Compound; Symmetry; System; Method; Remark; Result
tetragonal CoRh4La2As3; No. 115; -; HSE06; doubtful: it includes the strain energy of another functional's geometry; formation energy -1.11 eV per atom
cubic Cs3SO4H; No. 215; -; PBEsol; -; volume 23.1 Å³ per atom
tetragonal Al4CuTi5; No. 123; -; SevenNet-l3i5 (machine-learned potential); -; "elastic constant C44 63.43 GPa; Poisson's ratio (Hill average) 0.341; longitudinal speed of sound in a polycrystal 6.074 km/s; transverse speed of sound in a polycrystal 2.987 km/s; elastic Debye temperature 397.7 K"
monoclinic HgCu2GeSe3Te; No. 8; +3.6% [010] uniaxial strain, lateral dimensions fixed; PET-MAD-S 1.6 (machine-learned potential); -; "energy relative to the unstrained cell 8.670 meV/atom; uniaxial stress, positive in tension 3.040 GPa"
NbAu2; P6/mmm; -4.5% biaxial strain in the (11-20) plane; HSE06; -; calculated band gap 0.00 eV
trigonal Ge3SSe3Te2; No. 156; (0001) biaxial strain, ε∥ = -3.6%, ε⊥ = 0; LDA; -; density of states within about 0.2 eV of the Fermi level 0.479 states/eV per atom
hexagonal Ru3LaB2; No. 191; -; PBEsol; without LO-TO splitting; highest zone-center phonon 602 cm⁻¹
orthorhombic Zn2OCl2; No. 70; -; mTASK; -; calculated smallest direct gap 4.292 eV